Calculated properties

15R-carborundum (R3m, no. 160) by HSE06 → calculated largest gap near EF 2.861 eV, calculated HOMO-LUMO gap 2.861 eV; vs lab value: band gap 3.02 eV (15R, 0 K, indirect)
LuAlO3 (lutetium orthoaluminate) (Imma, no. 74), neutral Lu vacancy, 40-atom cell by r2SCAN → calculated largest gap near EF 4.882 eV, calculated HOMO-LUMO gap 0.042 eV
In3GaAl4N8 (Cm), neutral Al vacancy (site 3 of 4), 32-atom cell by PBEsol (remark: doubtful: the cell isn't fully relaxed) → calculated largest gap near EF 0.526 eV, calculated HOMO-LUMO gap 0.000 eV
KH3Cu2P2O8F2 (C2/m, no. 12), neutral O vacancy (site 2 of 3), 36-atom cell by HISS (remark: doubtful) → calculated largest gap near EF 3.679 eV
ordered In0.5Ga0.5P0.25As0.75 (P-4m2, no. 115) by EV93 → calculated largest gap near EF 0.695 eV, calculated HOMO-LUMO gap 0.695 eV
ordered LiIn0.5Ga0.5S2 (I-4, no. 82), Sn dopant on an In site, 1 in 4 by M06-2X (remark: doubtful: the run may have ended in a false, metastable or unconverged electronic or spin state) → calculated largest gap near EF 2.447 eV, calculated HOMO-LUMO gap 0.000 eV, net spin magnetic moment per cell 0.500 μ_B, highest spin magnetic moment among all atomic sites 0.107 μ_B
ordered Si0.5Ge0.5 (Pmm2, no. 25) by HSE06 → calculated largest gap near EF 1.032 eV, calculated HOMO-LUMO gap 1.032 eV; vs lab value: Si0.5Ge0.5 (alloy, amorphous): optical gap 1.45 eV (film, hydrogenated a-Si,Ge:H, about 50 at.% Ge, glow discharge, Tauc plot)
LiSc2NbN4 (Fmm2, no. 42), neutral Li vacancy, 32-atom cell by HISS (remark: doubtful) → calculated largest gap near EF 0.809 eV, net spin magnetic moment per cell 1 μ_B
ZnGeO3 (zinc metagermanate) (Pnma, no. 62), Mo dopant on a Ge site, 1 in 8 by HSE06 → calculated largest gap near EF 2.062 eV, calculated HOMO-LUMO gap 2.062 eV, net spin magnetic moment per cell 2 μ_B, highest spin magnetic moment among all atomic sites 1.219 μ_B
Ga6AlP3As4 (Cm) by HSE06 → calculated largest gap near EF 1.838 eV, calculated HOMO-LUMO gap 1.838 eV
Pb7SSe2Te4 (P1) by HSE12s → calculated largest gap near EF 0.685 eV, calculated HOMO-LUMO gap 0.685 eV
InGa3Al2P6 (C2) by DD-PBE0 → calculated largest gap near EF 2.183 eV, calculated HOMO-LUMO gap 2.183 eV